First-principles data

At the r2SCAN level, AuOF (R-3) shows a phonon free energy at 50 K of 60 meV/atom, a phonon free energy at 100 K of 56 meV/atom, a phonon free energy at 200 K of 41 meV/atom, a phonon free energy at 298 K of 18 meV/atom, a phonon free energy at 600 K of -89 meV/atom and a phonon free energy at 1000 K of -286 meV/atom. At the r²SCAN+U level, rutile CoF2 shows a phonon free energy at 50 K of 50 meV/atom, a phonon free energy at 100 K of 48 meV/atom, a phonon free energy at 200 K of 37 meV/atom, a phonon free energy at 298 K of 17 meV/atom, a phonon free energy at 600 K of -84 meV/atom and a phonon free energy at 1000 K of -276 meV/atom. At the r2SCAN level, Ho2SiO4Se (Pbcm) shows a phonon free energy at 50 K of 68 meV/atom, a phonon free energy at 100 K of 66 meV/atom, a phonon free energy at 200 K of 55 meV/atom, a phonon free energy at 298 K of 35 meV/atom, a phonon free energy at 600 K of -59 meV/atom and a phonon free energy at 1000 K of -238 meV/atom. At the r2SCAN level, Sn2CuZr (P4/nmm) shows a phonon free energy at 50 K of 24 meV/atom, a phonon free energy at 100 K of 18 meV/atom, a phonon free energy at 200 K of -5 meV/atom, a phonon free energy at 298 K of -40 meV/atom, a phonon free energy at 600 K of -192 meV/atom and a phonon free energy at 1000 K of -452 meV/atom. At the r²SCAN+rVV10 level, ordered GeTe0.75Se0.25 (R3m) shows a phonon free energy at 50 K of 19 meV/atom, a phonon free energy at 100 K of 12 meV/atom, a phonon free energy at 200 K of -16 meV/atom, a phonon free energy at 298 K of -56 meV/atom, a phonon free energy at 600 K of -222 meV/atom and a phonon free energy at 1000 K of -503 meV/atom. According to r2SCAN, BaPr2Sc2O7 (P42/mnm) has a phonon free energy at 50 K of 55 meV/atom, a phonon free energy at 100 K of 54 meV/atom, a phonon free energy at 200 K of 43 meV/atom, a phonon free energy at 298 K of 23 meV/atom, a phonon free energy at 600 K of -74 meV/atom and a phonon free energy at 1000 K of -260 meV/atom. According to r2SCAN, RuBi2CaO8 (P2/m) has a phonon free energy at 50 K of 57 meV/atom, a phonon free energy at 100 K of 55 meV/atom, a phonon free energy at 200 K of 44 meV/atom, a phonon free energy at 298 K of 25 meV/atom, a phonon free energy at 600 K of -72 meV/atom and a phonon free energy at 1000 K of -257 meV/atom. At the r2SCAN level, alpha-Nb2C (Pnma) shows a phonon free energy at 50 K of 63 meV/atom, a phonon free energy at 100 K of 61 meV/atom, a phonon free energy at 200 K of 52 meV/atom, a phonon free energy at 298 K of 35 meV/atom, a phonon free energy at 600 K of -54 meV/atom and a phonon free energy at 1000 K of -228 meV/atom. According to r²SCAN+U, Ba2HfVO6 (I4/mmm) has a phonon free energy at 50 K of 56 meV/atom, a phonon free energy at 100 K of 54 meV/atom, a phonon free energy at 200 K of 43 meV/atom, a phonon free energy at 298 K of 23 meV/atom, a phonon free energy at 600 K of -75 meV/atom and a phonon free energy at 1000 K of -261 meV/atom. According to r²SCAN+rVV10, WTe2 (R3m) has a phonon free energy at 50 K of 26 meV/atom, a phonon free energy at 100 K of 21 meV/atom, a phonon free energy at 200 K of -1 meV/atom, a phonon free energy at 298 K of -34 meV/atom, a phonon free energy at 600 K of -180 meV/atom and a phonon free energy at 1000 K of -433 meV/atom. According to r²SCAN+rVV10, AcPb2NaSe4 (I4/mmm) has a phonon free energy at 50 K of 16 meV/atom, a phonon free energy at 100 K of 8 meV/atom, a phonon free energy at 200 K of -24 meV/atom, a phonon free energy at 298 K of -67 meV/atom, a phonon free energy at 600 K of -245 meV/atom and a phonon free energy at 1000 K of -540 meV/atom. At the r²SCAN+rVV10 level, OsCl4 (Cmmm) shows a phonon free energy at 50 K of 37 meV/atom, a phonon free energy at 100 K of 33 meV/atom, a phonon free energy at 200 K of 15 meV/atom, a phonon free energy at 298 K of -14 meV/atom, a phonon free energy at 600 K of -142 meV/atom and a phonon free energy at 1000 K of -370 meV/atom. According to r2SCAN, Ba5Zn2B4O12F2 (C2/c) has a phonon free energy at 50 K of 76 meV/atom, a phonon free energy at 100 K of 74 meV/atom, a phonon free energy at 200 K of 61 meV/atom, a phonon free energy at 298 K of 41 meV/atom, a phonon free energy at 600 K of -56 meV/atom and a phonon free energy at 1000 K of -237 meV/atom. According to r2SCAN, GdLi3Sb2 (P-3m1) has a phonon free energy at 50 K of 37 meV/atom, a phonon free energy at 100 K of 33 meV/atom, a phonon free energy at 200 K of 14 meV/atom, a phonon free energy at 298 K of -14 meV/atom, a phonon free energy at 600 K of -144 meV/atom and a phonon free energy at 1000 K of -373 meV/atom. At the r²SCAN+rVV10 level, AlInZnTe4 (I-4) shows a phonon free energy at 50 K of 24 meV/atom, a phonon free energy at 100 K of 17 meV/atom, a phonon free energy at 200 K of -9 meV/atom, a phonon free energy at 298 K of -47 meV/atom, a phonon free energy at 600 K of -205 meV/atom and a phonon free energy at 1000 K of -475 meV/atom. According to r2SCAN, Cu2SrGeS4 (P3221) has a phonon free energy at 50 K of 35 meV/atom, a phonon free energy at 100 K of 32 meV/atom, a phonon free energy at 200 K of 13 meV/atom, a phonon free energy at 298 K of -15 meV/atom, a phonon free energy at 600 K of -145 meV/atom and a phonon free energy at 1000 K of -375 meV/atom. According to r²SCAN+rVV10, Sc2VTe4 (Cm) has a phonon free energy at 50 K of 25 meV/atom, a phonon free energy at 100 K of 20 meV/atom, a phonon free energy at 200 K of -3 meV/atom, a phonon free energy at 298 K of -37 meV/atom, a phonon free energy at 600 K of -185 meV/atom and a phonon free energy at 1000 K of -441 meV/atom. According to r2SCAN, CoFe (Fd-3m) has a phonon free energy at 50 K of 42 meV/atom, a phonon free energy at 100 K of 40 meV/atom, a phonon free energy at 200 K of 29 meV/atom, a phonon free energy at 298 K of 8 meV/atom, a phonon free energy at 600 K of -99 meV/atom and a phonon free energy at 1000 K of -299 meV/atom. At the r²SCAN+rVV10 level, BaN (C2/m) shows a phonon free energy at 50 K of 41 meV/atom, a phonon free energy at 100 K of 36 meV/atom, a phonon free energy at 200 K of 15 meV/atom, a phonon free energy at 298 K of -16 meV/atom, a phonon free energy at 600 K of -152 meV/atom and a phonon free energy at 1000 K of -390 meV/atom. According to r2SCAN, Cu4La4O4SeS3 (P4mm) has a phonon free energy at 50 K of 37 meV/atom, a phonon free energy at 100 K of 33 meV/atom, a phonon free energy at 200 K of 14 meV/atom, a phonon free energy at 298 K of -15 meV/atom, a phonon free energy at 600 K of -144 meV/atom and a phonon free energy at 1000 K of -374 meV/atom. At the r²SCAN+rVV10 level, MnGeSe3 (P21/m) shows a phonon free energy at 50 K of 26 meV/atom, a phonon free energy at 100 K of 21 meV/atom, a phonon free energy at 200 K of -2 meV/atom, a phonon free energy at 298 K of -36 meV/atom, a phonon free energy at 600 K of -184 meV/atom and a phonon free energy at 1000 K of -439 meV/atom. At the r²SCAN+rVV10 level, Ba4TeSeI2 (P2/m) shows a phonon free energy at 50 K of 14 meV/atom, a phonon free energy at 100 K of 5 meV/atom, a phonon free energy at 200 K of -29 meV/atom, a phonon free energy at 298 K of -74 meV/atom, a phonon free energy at 600 K of -259 meV/atom and a phonon free energy at 1000 K of -564 meV/atom. According to r2SCAN, AlAsO4 (Cmmm) has a phonon free energy at 50 K of 91 meV/atom, a phonon free energy at 100 K of 91 meV/atom, a phonon free energy at 200 K of 87 meV/atom, a phonon free energy at 298 K of 78 meV/atom, a phonon free energy at 600 K of 19 meV/atom and a phonon free energy at 1000 K of -111 meV/atom. According to r2SCAN, sulvanite-type TaCu3Se4 (P-43m) has a phonon free energy at 50 K of 27 meV/atom, a phonon free energy at 100 K of 23 meV/atom, a phonon free energy at 200 K of 1 meV/atom, a phonon free energy at 298 K of -32 meV/atom, a phonon free energy at 600 K of -176 meV/atom and a phonon free energy at 1000 K of -427 meV/atom. According to r2SCAN, AlCaSiH (P3m1) has a phonon free energy at 50 K of 77 meV/atom, a phonon free energy at 100 K of 76 meV/atom, a phonon free energy at 200 K of 65 meV/atom, a phonon free energy at 298 K of 48 meV/atom, a phonon free energy at 600 K of -41 meV/atom and a phonon free energy at 1000 K of -212 meV/atom. According to r2SCAN, InGeIrO6 (P-31c) has a phonon free energy at 50 K of 72 meV/atom, a phonon free energy at 100 K of 70 meV/atom, a phonon free energy at 200 K of 63 meV/atom, a phonon free energy at 298 K of 48 meV/atom, a phonon free energy at 600 K of -32 meV/atom and a phonon free energy at 1000 K of -193 meV/atom. At the r2SCAN level, RuCa2O4 (P21/c) shows a phonon free energy at 50 K of 59 meV/atom, a phonon free energy at 100 K of 57 meV/atom, a phonon free energy at 200 K of 48 meV/atom, a phonon free energy at 298 K of 31 meV/atom, a phonon free energy at 600 K of -60 meV/atom and a phonon free energy at 1000 K of -238 meV/atom. At the r²SCAN+U level, Ta3WP6O24 (R3) shows a phonon free energy at 50 K of 93 meV/atom, a phonon free energy at 100 K of 92 meV/atom, a phonon free energy at 200 K of 84 meV/atom, a phonon free energy at 298 K of 70 meV/atom, a phonon free energy at 600 K of -5 meV/atom and a phonon free energy at 1000 K of -154 meV/atom. At the r2SCAN level, rhombohedral TaBiBa2O6 shows a phonon free energy at 50 K of 45 meV/atom, a phonon free energy at 100 K of 41 meV/atom, a phonon free energy at 200 K of 23 meV/atom, a phonon free energy at 298 K of -4 meV/atom, a phonon free energy at 600 K of -128 meV/atom and a phonon free energy at 1000 K of -348 meV/atom. At the r2SCAN level, GaZnAgF6 (P-31c) shows a phonon free energy at 50 K of 47 meV/atom, a phonon free energy at 100 K of 44 meV/atom, a phonon free energy at 200 K of 29 meV/atom, a phonon free energy at 298 K of 5 meV/atom, a phonon free energy at 600 K of -107 meV/atom and a phonon free energy at 1000 K of -314 meV/atom. At the r²SCAN+U level, NiRuSbO6 (P-31c) shows a phonon free energy at 50 K of 73 meV/atom, a phonon free energy at 100 K of 72 meV/atom, a phonon free energy at 200 K of 64 meV/atom, a phonon free energy at 298 K of 50 meV/atom, a phonon free energy at 600 K of -27 meV/atom and a phonon free energy at 1000 K of -185 meV/atom. At the r2SCAN level, Al shows a phonon free energy at 50 K of 43 meV/atom, a phonon free energy at 100 K of 41 meV/atom, a phonon free energy at 200 K of 30 meV/atom, a phonon free energy at 298 K of 9 meV/atom, a phonon free energy at 600 K of -97 meV/atom and a phonon free energy at 1000 K of -296 meV/atom.